First-principles data

bixbyite In2O3 [Ia-3], C on O's site, charge +3, spin 1/2, about C1 symmetry, nucleus: In with 3 O at 2.01 to 2.32 Å and 1 C at 2.12 Å, with the most spin by DD-PBE0 on HSE06 geometries (remark: this charge is never the stable one; the isotropic part lacks core polarization) -> Fermi contact hyperfine parameter a of ¹¹⁵In 1228 MHz, ¹¹⁵In dipolar hyperfine coupling T (A∥ = A_iso + 2T) 81.8 MHz